Calculated properties

DFT-PBEsol run on ordered In0.25Ga0.75P [Pmm2, no. 25] (remark: doubtful) finished: ε_s = 13.2
SevenNet-l3i5 (machine-learned potential) run on TiZr2O [C2/c, no. 15] finished: formation energy = -1.36 eV per atom